{"compound": "Al2Fe3Si3", "space_group": "P-1, No. 2", "system": "Tl_Al (15-fold site), substitution level 1/8", "method": "HSE06", "remark": "doubtful: it includes the strain energy of another functional's geometry", "substitution energy [eV]": 3.07}
{"compound": "YB6", "space_group": "Pm-3m, No. 221", "system": "Na_Y, substitution level 1/8", "method": "HSE06", "remark": "doubtful", "substitution energy [eV]": 1.35}
{"compound": "MoP", "space_group": "P3m1", "system": "Re substituting for Mo, 1 in 18", "method": "SCAN", "remark": "doubtful: it includes the strain energy of another functional's geometry", "substitution energy [eV]": 0.89}
{"compound": "In2CoZr6", "space_group": "P-62m, No. 189", "system": "Hf_Zr (13-fold site), substitution level 1/18", "method": "optB88-vdW", "remark": "doubtful: it includes the strain energy of another functional's geometry", "substitution energy [eV]": 0.17}
{"compound": "TiO2-II", "system": "Re_Ti, substitution level 1/8", "method": "r2SCAN", "substitution energy [eV]": 5.70}
{"compound": "NiAs-type AlP", "system": "Mo_Al, substitution level 1/24", "method": "HSE06", "substitution energy [eV]": 0.56}
{"compound": "HfZn2O4", "space_group": "Pbam, No. 55", "system": "Ta_Hf, substitution level 1/4", "method": "LDA", "remark": "doubtful: it includes the strain energy of another functional's geometry", "substitution energy [eV]": 3.11}
{"compound": "hexagonal ZnSe", "system": "Sc_Zn, substitution level 1/24", "method": "r2SCAN+D3(BJ)", "remark": "doubtful", "substitution energy [eV]": -0.53}